Cr2Ti3SiO10 (space group #5) was studied in r2SCAN+U, where its average volume per atom equals 11.8 Å^3/atom.
Within r2SCAN+rVV10, Ge3TaSb23Se43 (space group #146) is found to have a monolayer ionization potential of 5.76 eV, a vacuum level difference across the freestanding monolayer of 0.21 eV, a computed band gap shift of the free-standing single layer relative to the bulk of 0.02 eV, a net magnetic moment per unit area of a freestanding monolayer of 0 μB per nm² and an area-normalized exfoliation energy of 2.6 meV/Å².
BiRh2IrO6 (space group #65) was studied in DFT-r2SCAN, where its magnetization M equals 0.00 μ_B/atom.
HoOBr (space group #129) was studied in DFT-HSE06 (remark: 4f levels left out), where its computed E_gap equals 5.59 eV.
Within DFT-r2SCAN, ZnScGaZrN4 (space group P3m1) is found to have a shear modulus of 114 GPa and a Young's modulus (Y) of 287 GPa.
Within r2SCAN+rVV10, In2WN2 (space group P63/mmc) is found to have a crystal density of 9.66 g/cm3, an E_hull (compound itself excluded from the hull) of 9 meV/atom, a cohesive energy Ec of 4.99 eV per atom and a density of states at the Fermi level of 0.26 per eV per atom.
ScCo2Sn (space group #123) was studied in DFT-r2SCAN, where its crystal density equals 7.81 g/cm3, its E_hull (compound itself excluded from the hull) equals 28 meV/atom, its cohesive energy Ec equals 4.52 eV per atom and its density of states at the Fermi level equals 0.23 per eV per atom.
NbCoPd7 (space group #44) was studied in DFT-r2SCAN, where its shear modulus equals 69 GPa and its Young's modulus (Y) equals 186 GPa.